Calculated properties

Calculations on Al₃Ni₄ [I4/mmm, #139] with DFT-HSE06 yield an energy of formation of -0.42 eV/atom.
With DFT-PBEsol, we obtain for Ta₄Ir₅Bi₅ [I4̄, #82] an energy of formation of -0.14 eV/atom.
With DFT-PBEsol, we obtain for Hf4Sb2AsP [P-3m1] an energy of formation of -0.95 eV/atom.
Calculations on Mg2Au5P2 [P4/mmm] with DFT-r2SCAN yield an energy of formation of -0.14 eV/atom.
With DFT-PBEsol, we obtain for ordered Zr₀.₅Ti₀.₅Pd [P4/mmm, #123] an energy of formation of -0.58 eV/atom.
Calculations on ZrCo₅ [F4̄3m, #216] with DFT-HSE06 (remark: doubtful: it includes the strain energy of another functional's geometry) yield an energy of formation of -0.13 eV/atom.
Calculations on Sr2CdH6 [I4/mmm] with DFT-r2SCAN yield an energy of formation of -0.38 eV/atom.
With DFT-r2SCAN, we obtain for Ni₄AgAl₅ [P4/mmm, #123] an energy of formation of -0.56 eV/atom.
Calculations on In3GaSb4 [I-42m] with DFT-PBEsol yield an energy of formation of -0.08 eV/atom.
With DFT-PBEsol, we obtain for Y3CuO [P4/mbm] an energy of formation of -1.25 eV/atom.
With DFT-PBEsol, we obtain for AuIn3As2S2 [P-4m2] an energy of formation of -0.23 eV/atom.
With PET-MAD-S 1.6 (machine-learned potential), we obtain for Cs₂AgAuTe₂ [P6̄m2, #187] an energy of formation of -0.79 eV/atom.
With DFT (LDA), we obtain for Na₂ScPSe₂S₂ [P2/m, #10] (remark: doubtful: it includes the strain energy of another functional's geometry) an energy of formation of -1.20 eV/atom.
Calculations on Ti10Zn8AlGa [I4/mmm] with PET-MAD-S 1.6 (machine-learned potential) yield an energy of formation of -0.30 eV/atom.
With DFT-HSE06, we obtain for Zr₂CoNiSi₂ [C2/m, #12] an energy of formation of -0.77 eV/atom.
With DFT-HSE06, we obtain for CdAsP [C2, #5] (remark: doubtful: it includes the strain energy of another functional's geometry) an energy of formation of -0.14 eV/atom.
Calculations on Y₂Au₃Si [Pmm2, #25] with DFT-r2SCAN yield an energy of formation of -0.89 eV/atom.
Calculations on CuGaTi₂O₆ [R3, #146] with DFT-r2SCAN (remark: doubtful: it includes the strain energy of another functional's geometry) yield an energy of formation of -2.54 eV/atom.
Calculations on Hf2RePt [P4/mmm] with BEEF-vdW yield an energy of formation of -0.76 eV/atom.
Calculations on iron(II) niobate (FeNb₂O₆) [P4₂/mnm, #136] with DFT-HSE06 yield an energy of formation of -2.52 eV/atom.
With LAK, we obtain for AgKIn2O2 [Cm] (remark: doubtful: it includes the strain energy of another functional's geometry) an energy of formation of -1.11 eV/atom.
With DFT-HSE06, we obtain for Pd₂Bi [Cmc2₁, #36] an energy of formation of -0.44 eV/atom.
Calculations on RhNiSi3Ge [P2/m] with PET-OMat-S (machine-learned potential) yield an energy of formation of -0.35 eV/atom.
With DFT-r2SCAN, we obtain for InGa4P2As3 [Imm2] an energy of formation of -0.44 eV/atom.
Calculations on Cd₆STeSe₄ [C2/m, #12] with revTPSS (remark: doubtful: it includes the strain energy of another functional's geometry) yield an energy of formation of -0.45 eV/atom.
With DFT-r2SCAN, we obtain for MgScTa [I4mm, #107] an energy of formation of 0.11 eV/atom.
With DFT-HSE06, we obtain for MnPb₃S₂Te₂ [R3̄m, #166] (remark: doubtful: it includes the strain energy of another functional's geometry) an energy of formation of -0.54 eV/atom.
With PET-OMAD-S (machine-learned potential), we obtain for Zr3Ru3Si2Ge [P-62c] an energy of formation of -0.95 eV/atom.
With DFT-PBEsol, we obtain for InGa₆As₅Bi₂ [Imm2, #44] an energy of formation of -0.15 eV/atom.
Calculations on Ca₂Ag₅Al₂ [P4/mmm, #123] with DFT (LDA) yield an energy of formation of -0.25 eV/atom.
Calculations on ScTaNi₄Ga₂ [P6̄m2, #187] with MACE-MPA-0 (machine-learned potential) yield an energy of formation of -0.50 eV/atom.
When CaO2 (I4/mmm) is measured, the formation enthalpy is -157.5 kcal/mol. With DFT-r2SCAN, we obtain for calcium peroxide (CaO₂) [Pna2₁, #33] an energy of formation of -2.20 eV/atom.